Simulation summary

Compound	Symmetry	Case	Method	Minimum interatomic distance r_min for Mo-Mo pairs [Å]	Shortest Mo–Ti distance [Å]	Shortest Mo–N distance [Å]	Minimum interatomic distance r_min for Ti-Ti pairs [Å]	Shortest Ti–N distance [Å]	Minimum interatomic distance r_min for N-N pairs [Å]
TiN	Fm-3m	randomly placed Mo atoms on Ti sites, c = 2.9/100 per lattice site, or 6% relative to Ti sites only	DFT (PBEsol)	2.76	2.85	2.11	2.90	2.04	2.86